Simulation summary

HSE06-D3//r2SCAN+rVV10 run on octafluorocyclobutane adsorbed on amorphous HfO2 with 6.7 F per nm², molecular adsorption, coverage 0.84 nm⁻² (remark: not checked against measurements; one small patch, and a learned potential made the glass; the surface is metastable, as it has a lower form) finished: E_ads (negative for stable adsorption) = -0.56 eV
optB88-vdW//rev-vdW-DF2 run on O2 adsorbed on Ru(10-15) precovered with 0.6 cymene per nm², 1.69 nm² cell, cymene: p-cymene (remark: the same calculation in rev-vdW-DF2 missed its lab check on clean surfaces; an adsorbed state may be short-lived; it may split as it lands; the search may have missed a lower arrangement of the layer) finished: adsorption energy (negative values indicate binding) = -3.03 eV
r2SCAN+rVV10//rev-vdW-DF2 run on SiCl₄ on the Ni-terminated (100) surface of δ-Ni₂Si (axes b < a < c) bearing 2.9 CH₂CHCH₂ species per nm², lateral cell area: 1.05 nm² (remark: the same calculation in rev-vdW-DF2 missed its lab check on clean surfaces) finished: adsorption energy (negative values indicate binding) = -0.51 eV
RPBE//rev-vdW-DF2 run on CH₃OH on CO-precovered Ir(111) (7.8 CO/nm²), lateral cell area: 1.03 nm² (remark: the same calculation in rev-vdW-DF2 missed its lab check on clean surfaces; the layer rearranges into a higher form than its reference, and a lower one may exist) finished: adsorption energy (negative values indicate binding) = 0.67 eV, ΔΔE_ads vs. clean surface (positive = weaker binding) = 0.71 eV